{"formula": "Bi2SSe2", "sg": "R3m", "xc": "r²SCAN+D3(BJ)", "formation energy [eV atom⁻¹]": -0.44}